Computed values

At the r2SCAN+rVV10 level, the reaction AsH3(g) → AsH2* + H* (dissociative adsorption) at the two atoms of one dimer (bare As and bare As) on clean GaAs(001) with the c(4×4)β reconstruction (the dimer is the middle one of its block, 1.28 nm² cell) (remark: this method missed its lab check on barriers) shows a surface reaction barrier from the adsorbed reactant, E_act of 1.67 eV, a ΔETS with reactants at infinite separation as reference of 1.40 eV and an energetic span of the reaction path (largest rise from any state to a later one) of 1.67 eV.
According to r2SCAN+rVV10, a coherent epitaxial Re film on Au(100) has an εxx = εyy relative to fcc (100) at equal atomic volume (positive = tension) of 5.7 %.